PBEsol+SOC run on tetragonal Pt5NiAu4 in P4/mmm finished: magnetization M = 0.13 μ_B/atom
DFT-LDA run on MnRhCoGe in F-43m, +2% uniaxial strain along [111] finished: theoretical band gap = 0.00 eV
HSE run on Pb2STe in Fddd, I41/amd order finished: theoretical band gap = 0.77 eV
rev-vdW-DF2 run on GaAlS3 in Cmc21, -1.5% biaxial strain in the (010) plane finished: strain energy = 5.308 meV atom⁻¹, average in-plane stress (σxx + σyy)/2 (tensile > 0) = -2.813 GPa